Simulation summary

Compound  Symmetry  Case  Theory  Remark  Result
uncovered (110) face of molybdenum  -  band of the C-C stretch of CH bonded to two C and Mo (mixed with the bend of CH bonded to two C and Mo; bend of CH bonded to two C and two Mo; the 2nd highest in wavenumber of 3 such; 2 modes per cell) at the reacting site after the step aniline → NHPh* + H* (aniline dissociates at a bond to H), slab model with a cell area of 1.1 nm²  rev-vdW-DF2  such values missed their lab check in r2SCAN+rVV10; the product may have lower forms  intensity-weighted ⟨ν̃_harm⟩ 1307 1/cm
uncovered (111) face of rhodium  -  band of the antisymmetric Rh-O stretch of O bonded to C and three Rh (mixed with the skeletal bend at Rh bonded to O and 9 Rh; 2 modes per cell) at the reacting site before the step OMe* → O* + CH3* (earlier: OMe is adsorbed alone), slab model with a cell area of 1.0 nm²  rev-vdW-DF2  such values missed their lab check in r2SCAN+rVV10  intensity-weighted ⟨ν̃_harm⟩ 321 1/cm
hexagonal La2O3  P-3m1  F on O's site next to Si on La's site, charge 0, at a 4-fold site of O, C1 but nearly Cs symmetry, local vibrational mode: the highest of 2  r²SCAN  its lab check passed, but had no case like this  ω_harm 669 1/cm; harmonic LVM frequency ω with ³⁰Si instead of ²⁸Si as the defect Si atom 663 1/cm
OH-terminated amorphous InGaZnO₄ (6.9 OH nm⁻²)  -  band of the bend of OH bonded to Ga and In (mixed with the bend of OH bonded to two Zn; the 3rd highest in wavenumber of 4 such; one mode per cell) at the reacting site after the step O-H* + O-WF5* → (O)2WF4* + HF (earlier: WF6 binds at O-H and loses F as HF), slab model with a cell area of 1.2 nm²  r2SCAN+rVV10  such values missed their lab check in r2SCAN+rVV10; one small patch, and a learned potential made the glass; the product may have lower forms  harmonic vibrational wavenumber ν̃ 889 1/cm; harmonic band position after H → D exchange 642 1/cm
rhombohedral perovskite AlLaO₃  -  N–Sr defect pair (NO–SrLa), charge +2, C1 symmetry, local vibrational mode: the 3rd highest of 3 found about its light atoms  r²SCAN  its lab check passed, but had no case like this; may lie within the host's longitudinal optical band  ω_harm 783 1/cm
bixbyite Y₂O₃  -  N–vacancy defect pair (NO–VY), charge +1, C1 symmetry, local vibrational mode: the highest of 3 found about its light atoms  RPBE at r2SCAN's lattice  its lab check passed, but had no case like this; the defect has a further local mode, which wasn't calculated  ω_harm 1023 1/cm
Ge(100)-(2×1)-H phase with all dimers doubly occupied as H–Ge–Ge–H  -  band of the antisymmetric Hf-N stretch of N bonded to two C and Hf (mixed with the N-C stretch of CH2 bonded to C and N; one mode per cell) at the reacting site after the step Ge-H* + Hf(NEtMe)4 → Ge-Hf(NEtMe)3* + HNEtMe, slab model with a cell area of 1.3 nm²  PBEsol  the product may have lower forms  harmonic vibrational wavenumber ν̃ 503 1/cm
ordered Hf₀.₅Zr₀.₅O₂  Pc, #7  C–Si defect pair (CO–SiHf), polar orthorhombic phase, Hf and Zr in alternate (001) planes, charge -2, at a 4-fold site of O, C1 symmetry, local vibrational mode: the 3rd highest of 3  PBEsol at r2SCAN's lattice  its lab check passed, but had no case like this; the structure may be metastable in r2SCAN; may lie within the host's longitudinal optical band  ω_harm 769 1/cm
pristine m-HfO₂(1̄11) surface  -  band of the C-H stretch of CH3 bonded to N (the lower in wavenumber of 2 such; one mode per cell) at the reacting site after the step SiMe2(NMe2)2 → SiMe2(NMe2)* + NMe2*, slab model with a cell area of 1.3 nm²  PBEsol  such values missed their lab check in r2SCAN+rVV10; the product may have lower forms  harmonic vibrational wavenumber ν̃ 3007 1/cm
4H-SiC  -  Mg-for-Si substitution adjacent to a vanadium-for-Si substitution, 4H polytype, charge -1, Cs symmetry, local vibrational mode: the 3rd highest of 5, mostly of atoms other than the defect's Mg, in a phonon gap  PBEsol at r2SCAN's lattice  its lab check passed, but had no case like this; the structure may be metastable in r2SCAN  ω_harm 694 1/cm
(101) surface of α-cristobalite SiO₂ with 4.9 Q³ silanols/nm²  -  band of the Si-O stretch of OH bonded to In and Si (one mode per cell) at the reacting site after the step O-SiMe3* + InMe3 → O-InMe2* + SiMe4 (earlier: SiMe3(NMe2) binds at O-H and loses NMe2 as HNMe2), slab model with a cell area of 1.6 nm²  PBEsol  such values missed their lab check in r2SCAN+rVV10; another conformer than in r2SCAN+rVV10; the product may have lower forms  harmonic vibrational wavenumber ν̃ 843 1/cm
clean p(2×2)-reconstructed Si(100) surface with asymmetric dimers  -  band of the Si-N stretch of N bonded to two C and Si (mixed with the symmetric N-C stretch of CH3 bonded to N; one mode per cell) at the reacting site after the step HfCp(NMe2)3 → Hf(C5H5)(NMe2)2* + NMe2*, slab model with a cell area of 1.2 nm²  PBEsol  the product may have lower forms  harmonic vibrational wavenumber ν̃ 642 1/cm
otherwise clean Si0.75Ge0.25(001)-2×1  -  band of the Si-H stretch of SiH bonded to three Si (one mode per cell) at the reacting site before the step Cl* + H* → HCl(g) (at the two atoms of one dimer (Si-Cl and Si-H)), slab model with a cell area of 2.4 nm²  rev-vdW-DF2  -  harmonic vibrational wavenumber ν̃ 2096 1/cm
zinc-blende AlAs  -  Be–H defect pair (Be_Al–Hᵢ), charge 0, C3v symmetry, local vibrational mode: the 3rd highest of 5, a bend or wag of H across its bonds to As and Be, 2-fold degenerate  HSE06 at r2SCAN's lattice  may lie within the host's longitudinal optical band  harmonic mode frequency ω (64-site supercell, Brillouin zone sampled at one point) 428 1/cm
wurtzite GaN  -  Cd–Si defect pair (CdGa–SiGa), charge 0, C1 symmetry, local vibrational mode: the 4th highest of 10 found about its light atoms, mainly a stretch of N-Si  r²SCAN  the defect has a further local mode, which wasn't calculated; may lie within the host's longitudinal optical band  ω_harm 760 1/cm; harmonic LVM frequency ω with ³⁰Si instead of ²⁸Si as the defect Si atom 756 1/cm; harmonic vibrational frequency with one ¹⁴N atom 1.79 Å from the defect's Si replaced by ¹⁵N 750 1/cm
2H-WSe₂  P6₃/mmc, #194  Mo–H defect pair (Mo_W–Hᵢ), 2H polytype, at the measured lattice, charge 0, C2v symmetry, local vibrational mode: the 3rd highest of 3  r²SCAN  -  ω_harm 857 1/cm; harmonic mode frequency ω (72-site supercell, Brillouin zone sampled at one point) 866 1/cm; harmonic frequency with the defect's H replaced by D 608 1/cm